First-principles data

Crystal	System	Functional	Remark	Interlayer shear mode of rigid layers [cm-1]	Interlayer breathing mode of rigid layers [cm-1]
bilayer PbBr2 with CdI2-type layers in parallel AbC AbC registry	stacking notation starts at the bottom, capitals mark anions	optB86b-vdW	not checked against measurements	13.3	22.1